First-principles data

Ni<sub>4</sub>Pt<sub>2</sub>Si<sub>3</sub> (Amm2), -0.5% uniaxial strain along [010] by MACE-MPA-0 (machine-learned potential) => mean atomic volume 12.6 A^3/atom